DFT results

Crystal  Space group  Theory  Result
Cs3Rb5H8  R-3m, #166  r²SCAN+rVV10  hole mass (in the ab plane) 0.98 m_e; hole mass (along c) 0.87 m_e
Na4Ni3MnO8  C2/m, #12  r²SCAN+U  hole mass (along b) 1.4 m_e; hole mass (along a) 1.7 m_e